Simulation summary

- MgTaCu<sub>2</sub> (space group Fm-3m): GGA-PBEsol formation energy 0.13 eV/atom